DFT results

Formula	Space group	Method	Lowest photon energy with direct absorption coefficient α_dir ≥ 1 μm⁻¹ [eV]	Computed absorption onset energy minus bandgap [eV]	Lowest photon energy with direct absorption coefficient α_dir ≥ 10 μm⁻¹ [eV]	α_dir(589 nm) [per μm]	Ideal solar cell efficiency for a 0.5 μm thick absorber with direct absorption only [%]
Ca2LaTaO6	C2/m, No. 12	r2SCAN shifted to the HSE06 gap	5.37	0.43	5.87	0.00	0.0
MnP2O7	P21/c, No. 14	r2SCAN+U shifted to the HSE06 gap	3.14	0.21	3.41	0.00	3.3
Na3FeH7	P42/mnm, No. 136	r2SCAN shifted to the HSE06 gap	4.66	0.78	6.46	0.00	0.0
C4H14GaN	Pnma	r2SCAN+rVV10 shifted to the HSE06 gap	6.76	0.12	6.95	0.00	0.0
KLiBaF4	Cmcm	r2SCAN shifted to the HSE06 gap	9.06	0.19	9.78	0.00	0.0
C10H16O2	Cc, No. 9	r2SCAN+rVV10 shifted to the HSE06 gap	5.44	0.15	7.11	0.00	0.0
BaCrF4	I4/mcm	r2SCAN+U shifted to the HSE06 gap	5.51	1.24	6.76	0.00	0.0
MgCoMnF6	P-31c, No. 163	r2SCAN+U shifted to the HSE06 gap	6.03	1.10	8.48	0.00	0.0
Co(NH3)2Cl2	C2/m, No. 12	r2SCAN+U+rVV10 shifted to the HSE06 gap	5.04	0.61	5.58	0.00	0.0
MgTiTeO6	P-31c, No. 163	r2SCAN shifted to the HSE06 gap	4.53	0.29	4.64	0.00	0.0
monoclinic cesium bisulfate	-	r2SCAN shifted to the HSE06 gap	8.71	1.33	9.24	0.00	0.0
brownmillerite Sr2Fe2O5	Ima2, No. 46	r2SCAN+U shifted to the HSE06 gap	3.58	0.32	4.10	0.00	1.1
K6I5Br	C2/m, No. 12	r2SCAN shifted to the HSE06 gap+SOC	4.77	0.06	5.84	0.00	0.0
K3Ac2BiS6	C2/m, No. 12	r2SCAN+rVV10 shifted to the HSE06 gap	3.96	0.15	4.10	0.00	0.0
C12H9O3PSe	R3c, No. 161	r2SCAN+rVV10 shifted to the HSE06 gap	4.19	0.03	4.28	0.00	0.0
C12H19BiCl2N2	P-1, No. 2	r2SCAN+rVV10 shifted to the HSE06 gap	4.74	0.08	4.89	0.00	0.0